Calculated properties

Crystal	Space group	Case	Theory	Remark	Total magnetic moment per atom [μB per atom]
Co4ZnSi3	R3	-	TM	-	0.26
TiTaMnIr(110) surface	F-43m	8.7 Å film	DFT (r2SCAN)	doubtful	0.15
CaMn2Bi2	P21/m	-	r2SCAN+rVV10	not the ground state	1.69
CoV	Pm-3m	(110) surface, 8.1 Å film	DFT (PBEsol)	-	0.51
CoPd5Cu6Sn4	Fmmm	-	DFT (r2SCAN)	-	0.11
Li4MgCdCo2N4	Pm	-	hybrid DFT (HSE06)	not the ground state	0.50
Rh5NiAl4(110) surface	P4/mmm	8.4 Å film	r2SCAN+rVV10	-	0.20
CaCo2Sn2	I4/mmm	(100) surface, 4.2 Å film	vdW-DF-cx+SOC	-	0.38